First-principles data

Crystal  Case  Method  Remark  Charge state of lowest formation energy for EF at the WSe2 monolayer VBM [e]  Stable defect charge at EC − EF = 0 in 1L WSe2 [e]
Se vacancy with added 2 F near the interface of amorphous Al2O3 on monolayer WSe2  1.6 Å into the monolayer WSe2 from interface 1  r2SCAN+rVV10  one site in one model; shallow levels aren't counted; the passivant doesn't stay bonded at the defect; includes a wider rearrangement of the stack  0.00  -3
W_Hf defect near the amorphous HfO2/1L WSe2 interface  5.9 Å into the amorphous HfO2 from interface 1, at a site bonded to 7 O  HISS  one site in one model; shallow levels aren't counted  2  0.00